Calculated properties

Calculations on Al2GaIn5O12 [P1] (+3% biaxial strain in the (100) plane) with r2SCAN yield an out-of-plane strain ε⊥ for the (100) orientation of -2.840 %.
Calculations on Sn3Co2Mn [Cmmm] (+1% biaxial strain in the (100) plane) with r2SCAN (remark: doubtful: the cells may be in different spin or electronic states, so their differences needn't come from the stated change) yield an out-of-plane strain ε⊥ for the (100) orientation of -0.218 %.
With HSE06, we obtain for FeCaOS [P2_1] (-1.2% biaxial strain in the (100) plane) (remark: doubtful: a label or description may not fit the structure that was computed) an out-of-plane strain ε⊥ for the (100) orientation of 0.873 %.
Calculations on Li2S [Pnma] (-1.5% biaxial strain in the (100) plane) with r2SCAN yield an out-of-plane strain ε⊥ for the (100) orientation of 0.543 %.